crystal & symmetry & method & result \\
\hline
Ba$_2$AgIn & P4/mmm & DFT (r2SCAN) & ε′(633 nm) -2.4; Im(ε) at 633 nm 7.3 \\
Ca$_2$GeTe$_3$ & Immm & r2SCAN+rVV10 shifted to the HSE06 gap & lowest photon energy with direct absorption coefficient α$_{dir}$ ≥ 10 μm⁻¹ 1.62 eV; absorption coefficient at 589 nm from direct transitions 32 per μm; maximum theoretical PV efficiency for a 0.5-micrometer-thick absorber (direct absorption only) 30.6 % \\
C$_{26}$H$_{36}$MnN$_2$O$_{14}$ & P$\bar{1}$ & r2SCAN+rVV10 & average net Bader charge per N atom -1.33 e; average net Bader charge per H atom 0.32 e; average net Bader charge per Mn atom 1.59 e; average net Bader charge per C atom 0.28 e; average net Bader charge per O atom -1.27 e \\
Sr$_3$Rh$_2$Ga$_2$ & Pbcm & DFT (r2SCAN) & electric field gradient (EFG) V$_{zz}$ at rhodium nuclei -8.48 ×10²¹ V/m²; quadrupole asymmetry parameter for rhodium 0.63 \\